Simulation summary

baddeleyite-type hafnium oxide, nickel replacing hafnium, M_tot = 1 μ_B at q = -1, M_tot = 2 μ_B at q = -2 by DD-r²SCAN (remark: the spin is unsure; such values missed their lab check) -> vertical photoluminescence energy for electron capture at charge -1 3.70 eV, vertical electron photoionization energy of the defect in charge state -2 5.94 eV
amorphous InGaZnO_x (In/Ga/Zn molar ratio 5/1/6), Zn atom (neighbours O at 1.92, 1.94, 1.97 and 2.03 Å; nearest metal Zn at 2.89 Å; 2.39 Å from the defect) at interstitial H (charge +1; as a hydroxyl; nearest metals Zn at 2.4 Å, Zn at 2.6 Å, In at 2.7 Å, In at 2.9 Å and Zn at 3.0 Å) by r²SCAN ΔSCF (remark: not checked against measurements; a learned potential made the glass; without the cell's charged background, about 0.2 eV higher per unit of positive charge) -> ΔEB(Zn 2p) with respect to the pristine-film Zn average 0.10 eV
In-doped wurtzite Al₀.₈₃Sc₀.₁₇N with In on 16.7% of cation sites, σ = 0, monodomain, single SQS configuration, Al₃₂Sc₈In₈N₄₈ by DFT-HSE06 (remark: not checked against measurements) -> e33 piezoelectric coefficient 1.70 C m⁻², e31 piezoelectric coefficient -0.63 C m⁻², e15 piezoelectric coefficient -0.33 C m⁻², effective thin-film piezoelectric coefficient e31,f -1.35 C m⁻²
bcc Mo(110) / Pmmn Cu3Al(100) junction, from bottom to top, interface supercell of 10:3 surface cells, strain no more than 1.1%, close-packed rows 5° off those of the crystal before by RPBE (remark: the same calculation in r2SCAN missed its lab check; an idealized interface) -> Mo/Cu₃Al work of adhesion, Mo lower and Cu₃Al upper 2.99 J m-2
a-In-Ga-O (cation ratio In:Ga = 1:1), O atom (bonded to 2 In and 1 Ga; 2.53 Å from the defect) at an O vacancy (charge 0; the missing O was bonded to 2 In and 1 Ga; nearest metals Ga at 1.5 Å, In at 1.7 Å, In at 2.7 Å, Ga at 3.1 Å and Ga at 3.2 Å) by HSE06 on r²SCAN geometries (remark: such values missed their lab check; a learned potential made the glass) -> ¹⁷O NMR quadrupolar coupling parameter C_Q 6.08 MHz
the gas-phase ligand exchange ZnCl2 + AlH3 → ZnHCl + AlH2Cl by PW6B95-D3(BJ)//ωB97X-D3(BJ) (remark: not checked against measurements) -> enthalpy of reaction at 298 K -52.2 kJ mol⁻¹
amorphous MoO3 with 4.1 OH per nm² (a model of molybdenum's native oxide), reaction O-[C6H11]* + MoO2Cl2 → O-MoOCl2(O[C6H11])* at a full inhibitor layer of 3-hexyne (bound by hexyne + H* → C6H11*; 2.7 per nm²), 1.46 nm² cell by r²SCAN+rVV10 (remark: one patch of a glass that a learned potential made) -> qB(reacting C, TS) from Bader charge analysis 0.80 e, qB(reacting Mo, TS) from Bader charge analysis 2.58 e
a single Co adatom on Si(110), with one H on each top Si atom, including any reaction with the surface by DFT-PBEsol (remark: the same calculation in r2SCAN+rVV10 missed its lab check; it reacts with the surface, and a lower structure may well be missing) -> Eb = E_slab + E_atom − E_slab+atom 4.32 eV
MoF6 adsorbed on Ru(0001), with a quarter layer of O in hcp hollows (2×2), coverage 0.99 per nm², intact by rev-vdW-DF2 (remark: partly dissociated, with a bond stretched by over 18%) -> shortest bond from adsorbate Mo to surface O 2.13 Å
gas-phase dissociative ionization e⁻ + ZnEt(OSiMe3) → ZnEt⁺ + OSiMe3 + 2 e⁻ by B2GP-PLYP-D3(BJ)//ωB97X-D3(BJ) (remark: not checked against measurements) -> thermochemical threshold at 0 K 11.57 eV
amorphous InGaZnO₄ cooled from the melt at 270 K/ps, In atom (neighbours O at 2.07, 2.15, 2.15, 2.20, 2.23 and 2.31 Å; nearest metal Ga at 2.99 Å; 4.33 Å from the defect) at interstitial H (charge 0; as H on metal; nearest metals Zn at 1.7 Å, Zn at 1.9 Å, In at 2.7 Å, Ga at 2.9 Å and Ga at 3.1 Å) by HSE06 on r²SCAN geometries (remark: a learned potential made the glass; the structure isn't a minimum in HSE06; this method's Ga and In couplings were 30 to 70% too small in two measured radicals; the isotropic part lacks core polarization; this form is never the stable one in HSE06) -> ¹¹⁵In isotropic hyperfine coupling constant -27.2 MHz, principal hyperfine parameter Aii of ¹¹⁵In (smallest in magnitude) -23.4 MHz, principal value of A(¹¹⁵In) with the second-largest magnitude -29.0 MHz, largest-magnitude eigenvalue of the In-115 hyperfine matrix -29.3 MHz
gas-phase reaction CH2CCHC(CH2)OH → CH2C(OH)CHCCH + H by r²SCAN-D4//PBE0-D3(BJ) (remark: not checked against measurements) -> reaction enthalpy at 298 K 331.9 kJ mol⁻¹
GaAl₇N₈ (Cm), molybdenum in an interstitial position, ordered alloy by G₀W₀@r²SCAN + r²SCAN relaxation energies (remark: a lower state may be missing; less sure for a partly filled d or f shell; a charge may not be stable; the host's gap may be too narrow; not converged with the cell's size; not checked against measurements) -> acceptor level (0/1-) above Ev 5.55 eV, double acceptor level (1-/2-) above Ev 5.47 eV
non-crystalline SiO₂ with 1 mol of OH per 6 mol of Si (simulation cell Si₃₆O₇₅H₆), reaction Si-OH + NH3 → Si-NH2 + H2O of one molecule with one Si-OH bond, r(Si–O) = 1.61 Å, θ(Si–O–H) = 131°, one bond selected for low ETS, attacked Si CN = 4 (O), leaving O CN = 1 (H) + 1 (Si) by r²SCAN+rVV10 (remark: the glass is a bond-switching model) -> calculated Γ-point band gap of the cell before the molecule is introduced 6.21 eV, calculated Γ-point electronic gap of the cell in the initial state (molecule in place, not yet reacted) 4.54 eV, calculated supercell band gap at Γ in the product state 4.94 eV
gas-phase reaction BiH2Br → BiH2 + Br by r²SCAN-D4//PBE0-D3(BJ) (remark: not checked against measurements) -> bond dissociation energy at 298 K (as an enthalpy) 252.3 kJ mol⁻¹
the gas-phase dissociation HfFCl → HfF + Cl by r²SCAN-D4//ωB97X-D3(BJ) (remark: not checked against measurements) -> 0 K bond dissociation energy 5.20 eV
bare tungsten(110), reaction Ru(EtCp)(dmpd) → Ru(dmpd)* + EtCp* (Ru(EtCp)(dmpd) = (2,4-dimethylpentadienyl)(ethylcyclopentadienyl)ruthenium), 1.13 nm² surface unit cell by optB88-vdW//r²SCAN+rVV10 (remark: r2SCAN+rVV10 missed its lab check on barriers; a higher saddle may lie on the way; crowded by its periodic images; the adsorbed molecule has a nearly broken bond; the saddle may be that of another motion) -> activation barrier relative to the adsorbed state 0.91 eV
antipolar orthorhombic ZrO₂ (space group Pbca) in which gadolinium and cerium substitute for 12.5% and 6.25% of the cations, respectively, and 3.12% of the oxygen sites are left empty to compensate, relaxed lattice parameters and positions (zero stress), one Zr₂₆Gd₄Ce₂O₆₂ SQS, no configurational averaging by r²SCAN+rVV10 (remark: not checked against measurements; the antipolar phase is strongly distorted; 4f levels left out) -> calculated bandgap (counting any defect levels) 2.17 eV
Ru(0001)/amorphous SiO₂/Ru(0001) with an excess of 1.1 O atoms nm⁻², Si atom (bonded to 3 O at 1.65 to 1.73 Å and 1 Ru at 2.34 Å; 2.1 Å into the amorphous SiO2 from the electrode's outer plane) in a stack by PBEsol ΔSCF on r²SCAN geometries (remark: atoms' shifts narrowly missed their lab check; one small model of the interface; the shift's zero is unsure by a few tenths of an eV; the frozen core made Si's shifts 12% too large in test molecules) -> Si 2p binding energy shift relative to the average in amorphous SiO₂ at 3 to 5.5 Å from the metal -1.55 eV, initial-state Si 2p binding-energy shift, referenced to the average in the a-SiO₂ at 3–5.5 Å from the metal -0.03 eV, Si 2p final-state shift vs. the mean BE in a-SiO₂ at 3–5.5 Å from the metal -1.52 eV
CCCCC* on Al-terminated Al₃Ti(110) by rev-vdW-DF2 -> Bader charge on the adsorbate (net) -5.61 e, change in work function due to adsorption of one adsorbate per 1.4 nm² 0.05 eV, highest adsorbate normal-mode frequency (harmonic approximation) 1275 cm⁻¹
Ce-doped tetragonal HfO₂ (P42/nmc) with 6.25% of the cation sites substituted, epitaxially strained to the (001) plane of the polar phase at -2% biaxial strain, in its own lowest-energy orientation, single Hf₃₀Ce₂O₆₄ SQS by r²SCAN+rVV10 -> cell volume normalized per cation site 33.16 Å^3, σin-plane, mean (+ tensile, − compressive) -3.2 GPa
amorphous Ga-Zn oxide (Ga:Zn = 1:2), Zn atom (neighbours O at 1.91, 1.91 and 2.03 Å; H at 1.71 Å; nearest metal Zn at 2.61 Å; 1.71 Å from the defect) at an O vacancy holding two H (charge 0; as two H on metals; the missing O was bonded to 1 Ga and 3 Zn; nearest metals Zn at 1.6 Å, Ga at 1.9 Å, Zn at 1.9 Å, Zn at 3.0 Å and Zn at 3.2 Å) by DFT-r2SCAN (remark: such values missed their lab check; a learned potential made the glass) -> zinc-67 quadrupolar coupling C_Q 21.0 MHz, quadrupolar asymmetry parameter ηQ 0.42
4H-silicon carbide, phosphorus-nitrogen pair (P_Si–Nᵢ), 4H polytype, charge 0, Cs symmetry, atom: the defect's P, with 1 N and 3 C as neighbours by DFT-r2SCAN -> highest single-atom vibrational wavenumber with all other atoms frozen 701 cm⁻¹, ν̃_E (intermediate-stiffness axis, all other atoms fixed) 518 cm⁻¹, Einstein wavenumber along the softest principal axis (all other atoms fixed) 517 cm⁻¹
an isolated pair of neutral Sr and Rh atoms, lowest electronic state found, relative to the separate atoms by scalar-relativistic ωB97M-V (remark: not checked against measurements) -> V(r = 0.7 Å) 841.4 eV, V(r = 0.8 Å) 513.6 eV, V(r = 0.9 Å) 310.0 eV, V(r = 1 Å) 187.3 eV, V(r = 1.1 Å) 114.3 eV, V(r = 1.2 Å) 70.13 eV